formula & system & method & remark & result \\
\hline
O vacancy with 2 N in place of 2 O beside it near the interface of orthorhombic Hf0.5Zr0.5O2(100) on amorphous SiO2 & 0.3 Å into the orthorhombic Hf0.5Zr0.5O2 from interface 1 & TASK & one site in one model; the defect moves or rebonds away from this site; includes a wider rearrangement of the stack; the same calculation in HSE06 missed its lab check & transition level above valence band of orthorhombic Hf0.5Zr0.5O2 (+5/+3) 1.12 eV; transition level above valence band of orthorhombic Hf0.5Zr0.5O2 (+3/0) 1.14 eV; transition level above valence band of orthorhombic Hf0.5Zr0.5O2 (0/-2) 4.63 eV \\
O vacancy with 2 H atoms added near the interface between orthorhombic Hf0.5Zr0.5O2(100) and amorphous Al2O3 & 0.0 Å into the amorphous Al2O3 from interface 1 & HISS & one site in one model; a metastable level in HSE06; the glass itself may hold the carrier; the same calculation in HSE06 missed its lab check & transition level above valence band of orthorhombic Hf0.5Zr0.5O2 (0/-1) 5.96 eV; transition level above valence band of orthorhombic Hf0.5Zr0.5O2 (-1/-2) 6.02 eV \\